Simulation summary

HSE06 hybrid DFT gives monoclinic Nb3CaO8 in No. 8 a calculated least direct gap of 0.88 eV.

HSE06 hybrid DFT gives monoclinic Dy2SmRb3Se6 in No. 12 (remark: 4f levels left out) a calculated least direct gap of 3.18 eV.

HSE06 hybrid DFT gives Ca3Cu2Br8 in C2/m a calculated least direct gap of 4.11 eV and a calculated band gap with spin-orbit coupling of 4.06 eV.

HSE06 hybrid DFT predicts that monoclinic PtYF7 in No. 14 has a calculated least direct gap of 4.65 eV, a calculated band gap with spin-orbit coupling of 4.47 eV and a calculated least direct gap with spin-orbit coupling of 4.47 eV.

HSE06 hybrid DFT gives monoclinic CsNpS2O8 in No. 14 a calculated least direct gap of 4.10 eV.

HSE06 hybrid DFT gives La2H4Se in R-3m a calculated least direct gap of 2.98 eV and a calculated band gap with spin-orbit coupling of 2.88 eV.

HSE06 hybrid DFT gives NaMnSb in P4/nmm a calculated least direct gap of 1.72 eV and a calculated band gap with spin-orbit coupling of 1.22 eV.

HSE06 hybrid DFT gives orthorhombic AgNb4O13As in No. 63 a calculated least direct gap of 3.89 eV and a calculated band gap with spin-orbit coupling of 3.80 eV.

HSE06 hybrid DFT gives tetragonal Al2CuAgTe4 in No. 121 a calculated least direct gap of 1.50 eV, a calculated band gap with spin-orbit coupling of 1.28 eV and a calculated least direct gap with spin-orbit coupling of 1.28 eV.

r²SCAN+rVV10 predicts that rhombohedral PaLiSb2S6 in No. 146 has a calculated least direct gap of 1.69 eV and a calculated band gap with spin-orbit coupling of 1.44 eV.

HSE06 hybrid DFT gives tetragonal Fr2BrCl7 in No. 139 a calculated least direct gap of 2.90 eV, a calculated band gap with spin-orbit coupling of 2.84 eV and a calculated least direct gap with spin-orbit coupling of 2.84 eV.

HSE06 hybrid DFT gives tetragonal RuMgSbO6 in No. 102 a calculated least direct gap of 1.90 eV.

HSE06 hybrid DFT gives tetragonal YCs2F5 in No. 123 a calculated least direct gap of 8.21 eV and a calculated band gap with spin-orbit coupling of 8.18 eV.

HSE06 hybrid DFT predicts that monoclinic KRb2CsBr4 in No. 10 has a calculated least direct gap of 5.47 eV, a calculated band gap with spin-orbit coupling of 5.30 eV and a calculated least direct gap with spin-orbit coupling of 5.30 eV.

GW (G0W0@r²SCAN) gives PbF4 in I4/mmm a calculated least direct gap of 5.44 eV, a quasiparticle weight at valence top of 0.75, a quasiparticle weight at conduction bottom of 0.81, a calculated band gap with spin-orbit coupling of 5.02 eV and a calculated least direct gap with spin-orbit coupling of 5.45 eV.

HSE06 hybrid DFT gives orthorhombic GaNaK2O3 in No. 67 a calculated least direct gap of 4.36 eV and a calculated band gap with spin-orbit coupling of 4.34 eV.

HSE06 hybrid DFT predicts that monoclinic C8H16N4S2 in No. 15 has a calculated least direct gap of 2.67 eV and a calculated band gap with spin-orbit coupling of 2.65 eV.

HSE06 hybrid DFT predicts that monoclinic TcBa2LiN4 in No. 11 has a calculated least direct gap of 2.48 eV and a calculated band gap with spin-orbit coupling of 2.48 eV.

HSE06 hybrid DFT gives monoclinic Ba7Sb4O in No. 12 a calculated least direct gap of 1.72 eV, a calculated band gap with spin-orbit coupling of 1.50 eV and a calculated least direct gap with spin-orbit coupling of 1.66 eV.

HSE06 hybrid DFT predicts that tetragonal Mg3SrGeN4 in No. 88 has a calculated least direct gap of 3.53 eV and a calculated band gap with spin-orbit coupling of 3.42 eV.

HSE06 hybrid DFT gives monoclinic ErCuTe2O6Cl in No. 14 (remark: 4f levels left out) a calculated least direct gap of 3.88 eV.

HSE06 hybrid DFT gives monoclinic RuRb2I2Cl4 in No. 12 a calculated least direct gap of 1.51 eV.

HSE06 hybrid DFT predicts that rhombohedral PuTlSe2 in No. 166 has a calculated least direct gap of 2.49 eV.

HSE06 hybrid DFT gives orthorhombic Lu2BaSe4 in No. 62 a calculated least direct gap of 2.08 eV, a calculated band gap with spin-orbit coupling of 1.96 eV and a calculated least direct gap with spin-orbit coupling of 1.96 eV.

HSE06 hybrid DFT predicts that LiAu3ZrTe4 in P-43m has a calculated least direct gap of 1.66 eV, a calculated band gap with spin-orbit coupling of 1.55 eV and a calculated least direct gap with spin-orbit coupling of 1.60 eV.

HSE06 hybrid DFT gives tetragonal TiRb2Br5Cl in No. 107 a calculated least direct gap of 2.61 eV and a calculated band gap with spin-orbit coupling of 2.50 eV.

HSE06 hybrid DFT predicts that monoclinic C5H12ClN3O2 in No. 4 has a calculated least direct gap of 6.14 eV and a calculated band gap with spin-orbit coupling of 6.08 eV.

r²SCAN+U gives orthorhombic CuCaO2 in No. 63 a calculated least direct gap of 1.96 eV.

HSE06 hybrid DFT predicts that trigonal C8H2I3NO4Pb in No. 144 has a calculated least direct gap of 3.25 eV, a calculated band gap with spin-orbit coupling of 3.23 eV and a calculated least direct gap with spin-orbit coupling of 3.23 eV.

r²SCAN+rVV10 predicts that tetragonal RuHo4Br5 in No. 134 (remark: 4f levels left out) has a calculated least direct gap of 0.49 eV.

r2SCAN meta-GGA predicts that monoclinic NpScLi2F8 in No. 5 has a calculated least direct gap of 1.74 eV and a calculated band gap with spin-orbit coupling of 1.27 eV.

HSE06 hybrid DFT gives tetragonal Cu2BiYO2Se2 in No. 99 a calculated least direct gap of 1.42 eV, a calculated band gap with spin-orbit coupling of 1.08 eV and a calculated least direct gap with spin-orbit coupling of 1.08 eV.